DFT results

1. Si0.5Ge0.5(100), with OH on each dimer's Si and H on its Ge, on alternate sides of the row, surface Ge atom (bonded to H and 2 Ge, and to Cl of the adsorbate; 1.6 Å below the adsorbate-free surface's top heavy atom) beside reacted Cl2 (split into Cl (on Ge) and Cl (on Si)), coverage 0.82 per nm²: PBEsol ΔSCF on r²SCAN+rVV10 geometries (remark: one random arrangement of the alloy; a 3p hole stands in for the 3d one; other products may be lower) Ge 3d5/2 core ionization energy (relative to the vacuum level of the surface with no adsorbate, calibrated using one experimental peak) 34.17 eV, ΔEB(Ge 3d5/2) relative to the substrate line 0.80 eV
2. bare Ge(100), with buckled dimers (p(2×2)), surface Ge atom (bonded to H and 3 Ge; 0.5 Å below the adsorbate-free surface's top heavy atom) beside reacted H2Se (split into HSe (on Ge) and H (on Ge)), coverage 0.78 per nm²: HSE06 ΔSCF on r²SCAN+rVV10 geometries (remark: its lab check passed, but had no case like this; a 3p hole stands in for the 3d one; other products may be lower) Ge 3d5/2 core ionization energy (relative to the vacuum level of the surface with no adsorbate, calibrated using one experimental peak) 34.09 eV, ΔEB(Ge 3d5/2) relative to the substrate line 0.26 eV